DFT results

| Compound | Symmetry | System | Theory | Remark | Result |
|---|---|---|---|---|---|
| bixbyite In2O3 | - | Al–W defect pair (Al_In–W_In), ground-state configuration in each charge state | HSE06 | not checked against measurements | P_min (q = +3, EF at VBM), lowest principal value of the elastic dipole tensor Pij (P > 0 for expansion) -11.8 eV; elastic dipole tensor, middle principal component, q = +3, EF at VBM, positive if the defect expands the lattice -10.6 eV; maximum principal elastic dipole, charge +3, EF − E_VBM = 0 (positive for expansion) -10.0 eV |
| non-crystalline Ga-Zn oxide of metal composition Ga:Zn = 1:1 | - | O atom (neighbours Ga at 1.82 Å (which has 3 O), Ga at 1.89 Å (4 O), Zn at 1.93 Å (3 O); 2.92 Å from the defect) at an O vacancy (charge +2; the missing O was bonded to 2 Ga and 2 Zn; nearest metals Ga at 2.5 Å, Zn at 2.6 Å, Zn at 3.0 Å, Ga at 3.1 Å and Zn at 3.1 Å), 1 eV smearing, energy calibration from the experimental ZnO peak position | LAK with a full core hole on r2SCAN geometries | such values missed their lab check; a learned potential made the glass | O K-edge onset energy (σ = 0.25 Mb) 532.44 eV; O K-edge XAS intensity-weighted average energy (IWAE, 528–548 eV) 538.71 eV; location of the 1st of 3 maxima in the O K-edge absorption cross-section 533.7 eV; energy position of oxygen K-edge XANES peak 2 of 3 538.7 eV; O K-edge XANES peak position (peak 3 of 3) 546.5 eV |
| bare tetragonal SrTiO3(001), TiO2-ended | - | ordered monolayer of the sulfonic acid C18H38O3S (R-SO3H → RSO3* + H*, R = octadecyl, H* on a surface anion), 3.3 × 10¹⁴ molecules/cm², 1 per cell | rev-vdW-DF2 | this kind of calculation missed its lab check; such tilts were far too large | angle between the chain axis and the surface normal 55 deg |
| zinc-blende CdTe | F-43m | Cl on Te's site next to P on Te's site, charge 0, atom: Cl with 3 Cd at 2.77 to 2.81 Å, part of the defect | r2SCAN | - | ground-state Bader charge of Cl -0.69 e |
| non-crystalline Ga-Zn oxide of metal composition Ga:Zn = 2:1 | - | O atom (bonded to 2 Ga and 1 Zn; 3.87 Å from the defect) at an O vacancy with one H 4.1 Å away (charge -1; as H on metal; the missing O was bonded to 2 Ga and 1 Zn; the metals nearest to the vacant site are Zn at 1.3 Å, Ga at 1.4 Å, Ga at 2.5 Å, Ga at 3.3 Å and Ga at 3.7 Å) | HSE06 on r2SCAN geometries | such values missed their lab check; a learned potential made the glass; metals trap two of the electrons; includes a lasting rearrangement of the glass | C_Q(¹⁷O) 6.22 MHz |
| GaN(0001), with three Cl for every four top Ga atoms | - | one impact of a neutral 25 eV Ar atom, incident along the normal, aimed at a point 0.1 Å from the middle of the widest gap between the top atoms, on a line that passes 0.89 Å from Ga 0.1 Å below the top and 0.96 Å from N 0.7 Å below the top, slab at 0 K | r2SCAN molecular dynamics | not checked against measurements; one trajectory, not a mean | number of ruptured substrate bonds in the final configuration 0.00 |
| nitrided SiO2 on the (0001) and (000-1) faces of 4H-SiC | - | C atom (bonded to 4 Si at 1.89 to 1.90 Å; 3.2 Å from the defect's centre; 3.2 Å into the 4H-SiC from the interface at the C face (000-1) of 4H-SiC) at interstitial H (charge +1; 2.3 Å into the 4H-SiC from the interface at the C face (000-1) of 4H-SiC) in a stack | HSE06 ΔSCF | atoms' shifts narrowly missed their lab check; one small model of the interface | C 1s chemical shift relative to the same atom in the absence of the defect 0.27 eV |
| amorphous In-Ga-Zn oxide (In:Ga:Zn = 1:2:1) | - | O atom (bonded to 1 In, 1 Ga and 2 Zn; 2.98 Å from the defect) at an O vacancy holding one H (charge +1; as H on metal; the missing O was bonded to 1 In, 1 Ga and 1 Zn; nearest metals Zn at 2.0 Å, Ga at 2.0 Å, In at 2.9 Å, Ga at 3.1 Å and Ga at 3.2 Å) | r2SCAN | not checked against measurements; a learned potential made the glass; without the cell's charged background, about 0.2 eV higher per unit of positive charge; with the core hole its sign may differ | O 1s binding energy shift in the initial-state approximation, relative to the O mean in the pristine film 0.24 eV; initial-state O 1s core-level binding energy shift relative to the same atom in the defect-free structure 0.11 eV |